tetragonal IrNi2Sn intermetallic in #123 / DFT-PBEsol / DOS within ~0.2 eV of E_F: 1.094 states/eV per atom / average band velocity magnitude at E_F: 2.043 10⁵ m/s
BaCdIrZn6 in P3m1 / HISS / DOS within ~0.2 eV of E_F: 0.369 states/eV per atom